DFT results

Within HSE06 hybrid DFT, titanium substituting for molybdenum next to one hydrogen adatom in free-standing monolayer 2H-MoSe₂ (remark: the same atoms are lower as another defect; such sites, shapes and spins missed their lab check) is found to have a distance from the Ti atom to its nearest neighbour, H (charge -1) of 1.90 Å, a Bader charge of the Ti atom (charge -1) of 1.57 e, a distance from the H atom to its nearest neighbour, Se (charge -1) of 1.61 Å and a Bader charge of the H atom (charge -1) of -0.07 e.